Within DFT (r2SCAN), an O atom (bonded to 1 Ga and 3 Zn; 2.74 Å from the defect) at an O vacancy holding one H (charge +1; as H on metal; the missing O was bonded to 1 In, 1 Ga and 1 Zn; nearest metals Ga at 1.7 Å, Zn at 2.1 Å, In at 2.3 Å, Zn at 2.8 Å and Zn at 3.0 Å) in InGaZnO$_4$ in the amorphous phase (remark: such values missed their lab check; a learned potential made the glass) is found to have a NQCC C_Q for ¹⁷O of -2.70 MHz and an asymmetry parameter η of the electric field gradient tensor of 0.77.